amorphous InGaZnO₄ with a low mass density of 4.75 g cm⁻³, Zn atom (bonded to 3 O; 3.62 Å from the defect) at an O vacancy holding one H (charge +1; as H on metal; the missing O was bonded to 3 In; nearest metals In at 2.0 Å, In at 2.2 Å, In at 2.3 Å, Ga at 3.2 Å and Zn at 3.6 Å) by HSE06 on r2SCAN geometries (remark: such values missed their lab check; a learned potential made the glass) => quadrupole coupling C_Q of ⁶⁷Zn 51.2 MHz